Computed values

## near-interface Ga dangling bond with three As back-bonds at HfO2/GaAs(110), 1.0 Å into the GaAs from interface 1, the upper (110) face of GaAs against HfO2, total charge +1, reaction: Ga-H → bare Ga + H in a nearby bond
HISS results
remark: one path at one site in one model; the bonds that change differ from those named; not checked against measurements
transition-state total energy relative to the neutral passivated site plus a hole at the GaAs valence-band edge: 1.22 eV
E_final (ref. neutral passivated site + h⁺ at the GaAs VBM): 0.94 eV